DFT results

Task: estimate the ωB97M-V/SMD//B3LYP-D4 result for Ge–Si bond oxidation by H2O2 in aqueous solution for the Ge(OSiH3)2(SiH3)-SiH3 cluster model of SiGe beneath its native oxide (3 extra explicit H2O, [etchant] = 1 M, multistep oxidation pathway) (remark: this method missed its lab check; ωB97M-V's barriers for Ge and SiGe are far above those from measured etch rates).
Answer: gas-phase electronic component of the free-energy barrier at 25 °C 21.8 kJ/mol, implicit solvation contribution to the free energy barrier at 25 °C 22.3 kJ/mol, ZPE contribution to ΔG‡ at 25 °C 0.2 kJ/mol, thermal enthalpy correction to ΔG‡ (excluding ZPE) at 25 °C 0.7 kJ/mol and entropic component of the activation free energy (−TΔS, 25 °C) 50.4 kJ/mol

Q: What does ωB97M-V/SMD//B3LYP-D4 give for aqueous-phase Si–Br bond breaking induced by the HF2⁻ ion in SiH2(SiH3)–Br (model cluster for halogen-etched silicon) (with 3 extra explicit water molecules and 1 M etchant, via an associative route) (remark: this method missed its lab check; rough, as its top isn't a saddle)?
A: The gas-phase electronic component of the free-energy barrier at 25 °C is -42.6 kJ/mol, the implicit solvation contribution to the free energy barrier at 25 °C is 23.2 kJ/mol, the ZPE contribution to ΔG‡ at 25 °C is 4.3 kJ/mol, the thermal enthalpy correction to ΔG‡ (excluding ZPE) at 25 °C is 4.5 kJ/mol and the entropic component of the activation free energy (−TΔS, 25 °C) is 41.9 kJ/mol.

Q: What does ωB97M-V/SMD//B3LYP-D4 give for the aqueous oxidation of the Ge-Sn bond of GeH3-SnH3 (a cluster model of GeSn) by H2O2 (3 further explicit waters, etchant at 1 mol/L, one-step oxidation) (remark: this method missed its lab check)?
A: The gas-phase electronic component of the free-energy barrier at 25 °C is 64.6 kJ/mol, the implicit solvation contribution to the free energy barrier at 25 °C is 44.0 kJ/mol, the ZPE contribution to ΔG‡ at 25 °C is 0.0 kJ/mol, the thermal enthalpy correction to ΔG‡ (excluding ZPE) at 25 °C is 0.2 kJ/mol and the entropic component of the activation free energy (−TΔS, 25 °C) is 49.1 kJ/mol.

Q: What does ωB97M-V/SMD//B3LYP-D4 give for Si–N bond cleavage by aqueous OH⁻ in the silicon nitride cluster model Si(NH2)3-NHSiF3 (with 3 extra explicit water molecules and 1 M etchant, via an associative route) (remark: this method missed its lab check; ωB97M-V's Si-N barriers are far below those from measured etch rates)?
A: The gas-phase electronic component of the free-energy barrier at 25 °C is -53.1 kJ/mol, the implicit solvation contribution to the free energy barrier at 25 °C is 45.0 kJ/mol, the ZPE contribution to ΔG‡ at 25 °C is 14.6 kJ/mol, the thermal enthalpy correction to ΔG‡ (excluding ZPE) at 25 °C is -6.6 kJ/mol and the entropic component of the activation free energy (−TΔS, 25 °C) is 68.3 kJ/mol.

Task: estimate the ωB97M-V/SMD//B3LYP-D4 result for the aqueous cleavage of the Si-H bond of Si(OSiH3)(SiH3)(OH)-H (a cluster model of silicon with oxygen) by OH⁻ (3 further explicit waters, etchant at 1 mol/L, associative path) (remark: this method missed its lab check).
Answer: gas-phase electronic component of the free-energy barrier at 25 °C 49.5 kJ/mol, implicit solvation contribution to the free energy barrier at 25 °C 11.0 kJ/mol, ZPE contribution to ΔG‡ at 25 °C -15.5 kJ/mol, thermal enthalpy correction to ΔG‡ (excluding ZPE) at 25 °C -1.3 kJ/mol and entropic component of the activation free energy (−TΔS, 25 °C) 1.3 kJ/mol

Task: estimate the ωB97M-V/SMD//B3LYP-D4 result for the aqueous cleavage of the Si-O bond of Si(OH)3-OCH3 (a cluster model of deposited SiO2) by water (associative mechanism, in pure water, 3 extra water molecules treated explicitly) (remark: this method missed its lab check).
Answer: gas-phase electronic component of the free-energy barrier at 25 °C 35.5 kJ/mol, implicit solvation contribution to the free energy barrier at 25 °C -3.9 kJ/mol, ZPE contribution to ΔG‡ at 25 °C 7.1 kJ/mol, thermal enthalpy correction to ΔG‡ (excluding ZPE) at 25 °C -6.5 kJ/mol and entropic component of the activation free energy (−TΔS, 25 °C) 56.5 kJ/mol

Q: What does ωB97M-V/SMD//B3LYP-D4 give for the Si–H bond-breaking reaction of the model silicon cluster SiH(SiH3)2-H with water in the aqueous phase (no further explicit waters, etchant at 1 mol/L, direct path with no adduct) (remark: this method missed its lab check)?
A: The gas-phase electronic component of the free-energy barrier at 25 °C is 155.7 kJ/mol, the implicit solvation contribution to the free energy barrier at 25 °C is 3.1 kJ/mol, the ZPE contribution to ΔG‡ at 25 °C is -4.0 kJ/mol, the thermal enthalpy correction to ΔG‡ (excluding ZPE) at 25 °C is -3.3 kJ/mol and the entropic component of the activation free energy (−TΔS, 25 °C) is 28.0 kJ/mol.

Q: What does ωB97M-V/SMD//B3LYP-D4 give for aqueous Si–Si hydrolysis of the silicon model cluster SiH2(OH)–SiH3 (direct mechanism in pure water, no adduct, 3 extra explicit H2O) (remark: this method missed its lab check)?
A: The gas-phase electronic component of the free-energy barrier at 25 °C is 147.2 kJ/mol, the implicit solvation contribution to the free energy barrier at 25 °C is -86.8 kJ/mol, the ZPE contribution to ΔG‡ at 25 °C is 2.6 kJ/mol, the thermal enthalpy correction to ΔG‡ (excluding ZPE) at 25 °C is -0.6 kJ/mol and the entropic component of the activation free energy (−TΔS, 25 °C) is 39.4 kJ/mol.

Task: estimate the ωB97M-V/SMD//B3LYP-D4 result for the reaction in which aqueous peracetic acid oxidizes the germanium–hydrogen bond of the Ge(GeH3)2(SiH3)-H cluster model for SiGe (concerted oxidation with 3 additional explicit waters, etchant concentration 1 mol L⁻¹) (remark: this method missed its lab check; B3LYP-D4 and ωB97M-V disagree, so the saddle may be misplaced; probably too high, as this functional overestimates saddles with a long O-O bond; ωB97M-V's barriers for Ge and SiGe are far above those from measured etch rates).
Answer: gas-phase electronic component of the free-energy barrier at 25 °C 94.0 kJ/mol, implicit solvation contribution to the free energy barrier at 25 °C -21.6 kJ/mol, ZPE contribution to ΔG‡ at 25 °C -3.6 kJ/mol, thermal enthalpy correction to ΔG‡ (excluding ZPE) at 25 °C 2.8 kJ/mol and entropic component of the activation free energy (−TΔS, 25 °C) 49.4 kJ/mol

Q: What does ωB97M-V/SMD//B3LYP-D4 give for the aqueous cleavage of the Si-O bond of SiF2-O in the ring SiF2O(SiH2O)2 (a cluster model of strained SiO2) by F⁻ (with 3 extra explicit water molecules and 1 M etchant, via an associative route) (remark: this method missed its lab check)?
A: The gas-phase electronic component of the free-energy barrier at 25 °C is 97.2 kJ/mol, the implicit solvation contribution to the free energy barrier at 25 °C is -50.4 kJ/mol, the ZPE contribution to ΔG‡ at 25 °C is -12.2 kJ/mol, the thermal enthalpy correction to ΔG‡ (excluding ZPE) at 25 °C is -4.2 kJ/mol and the entropic component of the activation free energy (−TΔS, 25 °C) is 8.4 kJ/mol.

Q: What does ωB97M-V/SMD//B3LYP-D4 give for the aqueous cleavage of the Si-O bond of Si(OH)-O at a corner of the cage Si4O6, whose other corners bear H (a cluster model of SiO2) by HF2⁻ (with 3 extra explicit water molecules and 1 M etchant, via an associative route) (remark: this method missed its lab check)?
A: The gas-phase electronic component of the free-energy barrier at 25 °C is -103.5 kJ/mol, the implicit solvation contribution to the free energy barrier at 25 °C is 67.9 kJ/mol, the ZPE contribution to ΔG‡ at 25 °C is 11.4 kJ/mol, the thermal enthalpy correction to ΔG‡ (excluding ZPE) at 25 °C is 1.1 kJ/mol and the entropic component of the activation free energy (−TΔS, 25 °C) is 52.0 kJ/mol.

Task: estimate the ωB97M-V/SMD//B3LYP-D4 result for aqueous-phase silicon–nitrogen bond scission by OH⁻ in silicon oxynitride modeled as the Si(OSiH3)2(OH)-NHSiH3 cluster (with 3 extra explicit water molecules and 1 M etchant, via an associative route) (remark: this method missed its lab check; ωB97M-V's Si-N barriers are far below those from measured etch rates).
Answer: gas-phase electronic component of the free-energy barrier at 25 °C 17.6 kJ/mol, implicit solvation contribution to the free energy barrier at 25 °C 22.0 kJ/mol, ZPE contribution to ΔG‡ at 25 °C -3.3 kJ/mol, thermal enthalpy correction to ΔG‡ (excluding ZPE) at 25 °C -7.2 kJ/mol and entropic component of the activation free energy (−TΔS, 25 °C) 17.8 kJ/mol